Computed values

Compound  Case  Theory  Remark  Mean static electronic polarizability ⟨α⟩ [Å³]
gaseous ReO2F3  name: trifluorodioxorhenium  ωB97M-V without VV10//ωB97X-D3(BJ)  not checked against measurements  6.87
gaseous Si(CF3)2  name: bis(trifluoromethyl)silicon  ωB97M-V without VV10//ωB97X-D3(BJ)  not checked against measurements  8.94
gaseous SiH3(NiPr2)  name: (diisopropylamino)silane (DIPAS)  ωB97M-V without VV10//ωB97X-D3(BJ)  not checked against measurements  16.4
gaseous Cu(allyl)2  name: bis(allyl)copper  ωB97M-V without VV10//ωB97X-D3(BJ)  not checked against measurements  18.3
gaseous Cu(O2CH)  name: (formato)copper  ωB97M-V without VV10//ωB97X-D3(BJ)  not checked against measurements  5.69
gaseous InEt(hmds)  name: (bis(trimethylsilyl)amido)(ethyl)indium  ωB97M-V without VV10//ωB97X-D3(BJ)  not checked against measurements  29.7
gaseous BHMeCl  name: chloro(methyl)borane  ωB97M-V without VV10//ωB97X-D3(BJ)  not checked against measurements  6.34
gaseous MoHCl2  name: dichlorohydridomolybdenum  ωB97M-V without VV10//ωB97X-D3(BJ)  not checked against measurements  10.8